Simulation summary

| crystal | space group | case | method | remark | result |
|---|---|---|---|---|---|
| Pb4SeTe3 | P4/mmm | -1.5% biaxial strain in the (110) plane | GFN1-xTB (tight binding) | - | energy relative to the unstrained cell 12.52 meV/atom; mean in-plane stress, positive in tension -4.780 GPa |
| NbGe2 | I4/mmm | on the lattice of VGe2 | r²SCAN | - | mean distance to the nearest neighbour 2.675 Å; mean distance from the Nb site to its 10 nearest neighbours 2.686 Å |
| trigonal ordered CdS₀.₂₅Se₀.₂₅Te₀.₅ | P3m1, No. 156 | - | PET-OMAD-S (machine-learned potential) | - | bulk modulus 46 GPa |
| BeHgS2 | R3m | - | PET-MAD-S 1.6 (machine-learned potential) | - | volume 19.6 Å³/atom |
| tetragonal Nb₂Tl | I4/mmm, No. 139 | - | rSCAN | - | density of states within about 0.2 eV of the Fermi level 0.701 states/eV per atom; mean Fermi velocity 3.901 10⁵ m/s |
| hexagonal LaCu₂Ni₃ | P6/mmm, No. 191 | - | DFT-LDA | - | volume 13.8 Å³/atom |
| HfTi3Ge2C6 | P3m1 | - | GGA-PBEsol | doubtful | static dielectric constant 24.5 |
| In2GaAl3P6 | P31m | - | PET-OMat-S+D3(BJ) (machine-learned potential) | - | formation energy -0.40 eV/atom |
| trigonal In₄Ga₂As₃Sb₃ | P3m1, No. 156 | - | GGA-PBEsol | - | volume 29.5 Å³/atom |
| CdRh2Zn | Fm-3m | - | DFT-LDA | - | density of states within about 0.2 eV of the Fermi level 0.864 states/eV per atom |
| KAgGeCl6 | F-43m | - | r²SCAN+rVV10 | doubtful | hole mass (harmonic mean over directions) 1.340 m_e |
| tetragonal Zr₂PdSb₃ | P4̄m2, No. 115 | +3% biaxial strain in the (001) plane | r²SCAN | - | lowest optical phonon at the zone centre (negative if imaginary) 52.76 cm⁻¹ |
| tetragonal ZnCN₂ | I4̄2d, No. 122 | - | r²SCAN | - | lowest optical phonon at the zone centre (negative if imaginary) 57.33 cm⁻¹; mean electronic relative permittivity 3.467; long-wavelength refractive index (mean over directions) 1.862; birefringence (extraordinary less ordinary index) 0.445 |
| tetragonal AgCu | I4₁/amd, No. 141 | - | PBEsol+SOC | - | density of states within about 0.2 eV of the Fermi level 0.285 states/eV per atom |
| V5Ni | Cmmm | - | r²SCAN | without LO-TO splitting | highest zone-center phonon frequency 306 cm-1 |
| orthorhombic Ga₃BP₃Sb | Amm2, No. 38 | - | HSE | - | lowest optical phonon at the zone centre (negative if imaginary) 38.59 cm⁻¹ |